TiTa2NiAl8 [Fmmm] by DFT (r2SCAN) => average volume per atom 15.3 A^3/atom